compound & space group & system & method & interstitial lithium storage capacity [mAh/g] \\
\hline
V2O5 & Pnma & element: Li & r²SCAN & 142 \\